DFT results

Heusler NbCo2Al (Fm-3m), Sn substituting for Nb, 1 in 8 by MACE-MPA-0 (machine-learned potential) → energy of substitution 1.10 eV